Calculated properties

Within RPBE, Ag (space group Fm-3m) (in tension along [111], other stresses relaxed) (remark: the same calculation in r2SCAN missed its lab check; in r2SCAN an instability sets in before the peak) is found to have an ideal tensile strength σ_ideal at the first Cauchy stress maximum of 8.94 GPa. Within RPBE at r2SCAN's lattice, Al on Si's site next to interstitial Fe in diamond cubic Si (space group Fd-3m) (charge +1, Cs symmetry) is found to have an Al–Si separation averaged over 2 neighbours of the defect's aluminum atom (64-site supercell, single-k-point sampling) of 2.409 angstrom. the O interstitial near the amorphous Al₂O₃/bixbyite In₂O₃(001) interface (2.7 Å into the amorphous Al2O3 from interface 2, bonded to 1 Al + 1 In + 1 O at charge +2, bonded to 3 Al at charge -2, Fermi level at the VBM of bixbyite In2O3, against O2 molecules) was studied in HISS (remark: one site in one model; the defect moves or rebonds away from this site; not converged with the cell's size; its depth differs with its charge; not checked against measurements), where its E^f (q = -2) equals 7.36 eV. Within r2SCAN, an O atom (bonded to 3 In and 1 Zn; 2.94 Å from the defect) at interstitial H (charge -1; as H on metal; nearest metals Zn at 1.7 Å, Zn at 1.7 Å, Zn at 2.6 Å, Zn at 2.7 Å and Zn at 3.0 Å) in amorphous phase of In-Ga-Zn-O with 2:1:3 cation stoichiometry (remark: such values missed their lab check; a learned potential made the glass; usually not the lowest form at this charge; includes a lasting rearrangement of the glass) is found to have a ¹⁷O quadrupolar coupling constant C_Q of -1.59 MHz and an electric field gradient asymmetry parameter of 0.57. heavily carbon-doped AlAs (F-43m, 1.4×10²¹ dopant atoms/cm³ on 6.25% of the aluminum sites) (periodic array of neutral dopants, at the undoped r2SCAN lattice, no spin-orbit coupling) was studied in r2SCAN (remark: not checked against measurements), where its C-projected weight of the conduction-band edge equals 7.4 % and its energy of the minority-spin conduction band edge relative to the majority-spin edge equals 0.041 eV. Within r2SCAN-D4//ωB97X-D3(BJ), the gas-phase silylation Ti(CH3)2Cp2 + SiH4 → Ti(SiH3)(CH3)2Cp + CpH (remark: not checked against measurements; part of the path wasn't followed, so the barrier may be higher) is found to have an enthalpy barrier at 298 K with respect to the free reactants on the singlet potential energy surface of 200.4 kJ/mol. Within HSE06 (relaxed in HSE06), interstitial H in amorphous In2O3 (in cells of 150 atoms) (150-atom sample no. 4, Fermi level at the conduction band minimum, against ½H2) (remark: a learned potential made the glass; the activation energy is too high, to judge by measurements on In-Ga-Zn oxides) is found to have a combined formation (lowest) and long-range migration energy, E_f + E_b, in the +1 charge state of -0.39 eV. Within HISS + one-dimensional multiphonon theory with HSE06 coupling, vanadium (V, which isn't a vacancy) on Al's site in alpha-Al2O3 (space group R-3c) (net spin 2 μB at charge 0 and 3 μB at charge -1) (remark: such values missed their lab check badly, and real capture can be far faster) is found to have a direct nonradiative multiphonon electron capture cross section at T = 300 K, initial charge state 0 of 4.5e-24 cm².